Simulation summary

formula, system, functional, remark, reaction energy (from the separated reactants to the adsorbed products) [eV]
Cu(111) (clean surface), "reaction Ru(PhEt)(Et-chd) → Ru(PhEt)* + Et-chd* (Ru(PhEt)(Et-chd) = (1-ethyl-1,4-cyclohexadiene)(ethylbenzene)ruthenium) at a full inhibitor layer of acetylacetone (enol) (bound by Hacac → C5H7O2* + ½ H2; 2.7 per nm²), 1.48 nm² of surface per supercell", optB88-vdW//r2SCAN+rVV10, "not checked against measurements; the inhibitors move aside, over an unknown barrier", -0.81